First-principles data

Calculations on V3PtN (space group Pm-3m) with PET-MAD-S 1.6 (machine-learned potential) yield a ΔE$_f$ of -0.9 eV atom⁻¹.

Calculations on CaF2-type Ga$_2$Pt (+2% uniaxial deformation along [001]) with PBEsol yield an in-plane ρλ product of 8.332 10⁻¹⁶ Ω m², a (ρλ)_c of 7.527 10⁻¹⁶ Ω m², an energy relative to the unstrained structure of 0.851 meV/atom and a uniaxial stress (tension positive) of 0.767 GPa.